Calculations on Zn replacing Ga in a sheet of GaSe (site fraction 1/18) with PBEsol (remark: doubtful) yield a work function of 5.5 eV.